We ran r²SCAN ΔSCF on r²SCAN+rVV10 geometries on a surface Zn atom (bonded to 4 O; 1.8 Å below the surface's top heavy atom; one of 2 alike) of amorphous InGaZnO4 bearing 6.9 OH groups per square nanometer (remark: its lab check passed, but had no case like this; one small patch, and a learned potential made the glass; the surface is metastable, as it has a lower form; its calibration, in a metal, may not carry over) and found that its core-level Zn 2p3/2 binding energy (from the vacuum level, calibrated to one measured line) is 1026.25 eV.

We ran HSE06 ΔSCF on r²SCAN+rVV10 geometries on fluorinated wurtzite ZnO(10-10), with 11.9 F per nm² (remark: its lab check passed, but had no case like this; the surface is metastable, as it has a lower form; its calibration, in a metal, may not carry over) and found that its core-level Zn 2p3/2 binding energy (interior line, about 6 Å deep, from the vacuum level, calibrated to one measured line) is 1028.14 eV.